| crystal | symmetry | case | method | remark | shortest Cu–Se bond length, q = +2 [Å] | Δr(Cu) from the lattice site, q = +2 [Å] | shortest Cu–Se bond length, q = -1 [Å] | Δr(Cu) from the lattice site, q = -1 [Å] | shortest Cu–Se bond length, q = -2 [Å] | Δr(Cu) from the lattice site, q = -2 [Å] |
|---|---|---|---|---|---|---|---|---|---|---|
| As$_{2}$Se$_{3}$ (arsenic triselenide) | No. 12 | copper at the arsenic position, Wyckoff letter i, multiplicity 4, bonded to 6 Se, mean bond length 2.68 Å | DD-RSH-CAM | this charge state isn't settled | 2.39 | 0.96 | 2.45 | 0.10 | 2.45 | 0.64 |